Calculated properties

| compound | symmetry | system | method | result |
|---|---|---|---|---|
| orthorhombic IrCu<sub>2</sub>NiAl<sub>4</sub> | Pmm2, orthorhombic | lattice parameters set to IrPt<sub>2</sub>NiAl<sub>4</sub> values | DFT-PBEsol | mean nearest-neighbor separation 2.561 Å; mean bond length between the Cu site and its 14 nearest neighbours 2.775 Å |
| orthorhombic TiNiGe<sub>2</sub> | Pmn2<sub>1</sub>, orthorhombic | -2.25% equibiaxial strain in (001) | optB88-vdW | density of states N(E) averaged over approximately E<sub>F</sub> ± 0.2 eV 0.450 states/eV per atom |